When a Ga atom (bonded to 4 O; 3.24 Å from the defect) at an O vacancy (charge +2; the missing O was bonded to 1 In, 1 Ga and 1 Zn; nearest metals Zn at 2.4 Å, In at 2.9 Å, Ga at 3.2 Å, Ga at 3.3 Å and Ga at 3.4 Å) in In-Ga-Zn oxide (amorphous, 1:3:2 metal atomic ratio) is calculated with LAK on r2SCAN geometries (remark: such values missed their lab check; a learned potential made the glass), the quadrupole coupling C_Q of ⁷¹Ga is -28.6 MHz. We ran r²SCAN on Ta in an interstitial position (Ta_i) in cubic Y2O3 and found that its distance from the Ta atom to its nearest neighbour, O (charge -1) is 2.32 Å. We ran ωB97M-V/SMD//B3LYP-D4 on the hydrolysis of a silicon nitride cage cluster (Si4(NH)6, Si(OH)-NH at the reacting corner, H at the others) at that corner's Si–N bond in water with assistance from H3PO4 (3 added explicit waters, c(etchant) = 1 mol/L, along the associative path) (remark: this method missed its lab check) and found that its Gibbs energy of the third intermediate relative to the separated reactants (adduct, 25 °C) is -16.8 kJ/mol, its Gibbs energy of the fourth transition state relative to the separated reactants (2 H transfers, 25 °C) is -10.5 kJ/mol, its Gibbs energy of the fourth intermediate relative to the separated reactants (adduct, 25 °C) is -25.0 kJ/mol, its Gibbs energy of the fifth intermediate relative to the separated reactants (adduct, 25 °C) is -15.0 kJ/mol and its Gibbs energy of the product complex relative to the separated reactants (25 °C) is -108.5 kJ/mol. When one He atom in OSG network (SiCOH) of composition Si32C16O48H32 whose bridging units are 25% CH2 is calculated with r2SCAN+rVV10 (remark: not checked against measurements; the glass is a bond-switching model), the barrier to permeation (highest point of the easiest path through the glass, relative to the free gas, median over 5 cells) is 0.19 eV, the barrier to permeation with zero-point energy (highest point of the easiest path through the glass, relative to the free gas, median over 5 cells) is 0.23 eV, the barrier to diffusion (highest point of the easiest path through the glass, relative to the lowest site, median over 5 cells) is 0.23 eV and the barrier to diffusion with zero-point energy (highest point of the easiest path through the glass, relative to the lowest site, median over 5 cells) is 0.24 eV. We ran LAK on r2SCAN geometries on InAs (F-43m) with Te on 6.25% of the As sites (1.1×10²¹ cm⁻³) (periodic array of neutral dopants, at the undoped r2SCAN+rVV10 lattice, no spin-orbit coupling) (remark: the same calculation in HSE06 missed its lab check) and found that its rise of the absorption edge (undoped host with as many electrons in rigid bands) is 1.425 eV, its optical effective mass (undoped host with as many electrons in rigid bands) is 0.270 m_e and its unscreened plasma energy (undoped host with as many electrons in rigid bands) is 2.38 eV. When the reaction H(surface) + 1/2 Cl2(g) → Cl(surface) + 1/2 H2(g) on (2×1) Si(100) with H on every dimer atom, one each, after 1.7 nm⁻² of the H is displaced by Cl (1.18 nm² slab cell) is calculated with HSE06//r2SCAN+rVV10 (remark: r2SCAN+rVV10 missed its lab check on metals), the mean reaction energy (from zero up to this coverage) is -1.63 eV. When V-doped 2H-WS2 (P63/mmc, 12.5% of W sites substituted, 2.3×10²¹ cm⁻³) (bulk layered compound, periodic impurities in the neutral charge state, lattice vectors from r2SCAN+rVV10 before doping, SOC off) is calculated with r2SCAN on r2SCAN+rVV10 geometries (remark: the same calculation in HSE06 missed its lab check), the calculated change in the band gap on doping (between the host-like band edges) is -0.133 eV. We ran rev-vdW-DF2//r2SCAN+rVV10 on the reaction [C4H10O2Si]H* + HfCp(NMe2)3 → [C4H10O2Si]Hf(C5H5)(NMe2)2* + HNMe2 (HfCp(NMe2)3 = (cyclopentadienyl)tris(dimethylamido)hafnium) at a full inhibitor layer of butyltrihydroxysilane (bound by Si(nBu)(OH)3 + H* → SiC4H11O2* + H2O; 2.8 per nm²) on amorphous SiO2 film surface with an areal OH density of 4.1/nm² (in-plane cell area 1.45 nm²) (remark: not checked against measurements; from a constrained structure, not a true saddle; one patch of a glass that a learned potential made; the slab has a lower form; the true top may be higher) and found that its transition-state energy (relative to the separated reactants) is -0.27 eV and its activation barrier (from the adsorbed state) is 0.61 eV. When Ta on Ga's site in beta-Ga2O3 [C2/m] (octahedral Ga site, charge +2, no free-carrier scattering, 1e20 defects/cm³, axes b < c < a) is calculated with HSE06 (partly with r2SCAN force constants) + T-matrix and Boltzmann transport (remark: the same calculation in r2SCAN missed its lab check on dopants that give free carriers; the defect's scattering is probably a little low), the lattice thermal conductivity at 300 K (along a) is 9.56 W/(m K), the lattice thermal conductivity at 300 K (along b) is 14.9 W/(m K) and the lattice thermal conductivity at 300 K (perpendicular to a and b) is 12.5 W/(m K). We ran ωB97M-V/SMD//B3LYP-D4 with no outer waters on [Co(NH3)3(H2O)3]³⁺ dissolved in water (singlet octahedral complex) (remark: a species may have a lower form) and found that its intrinsic atomic orbital charge on Co is 1.39 e, its mean intrinsic atomic orbital charge per ammonia ligand is 0.35 e, its mean intrinsic atomic orbital charge per water ligand is 0.19 e and its intrinsic atomic orbital charge on the most positive H is 0.451 e. When adsorbed SiCl3F on the Ru/Si-terminated (110) surface of CsCl-type RuSi is calculated with rev-vdW-DF2 (remark: this method missed its lab check), the adsorption energy (negative if bound) is -0.40 eV and the formation energy (against HF(g), SiH4(g), HCl(g) and H2(g)) is -4.03 eV. We ran r2SCAN-D4//ωB97X-D3(BJ) on gaseous Mo(C2H4)(CO)⁺ (sextet, cation of: carbonyl(ethylene)molybdenum) (remark: the doublet is spin-contaminated, so the true gap may differ much; a ground state's spin is unsure) and found that its electronic energy of the doublet relative to the sextet is 0.34 eV.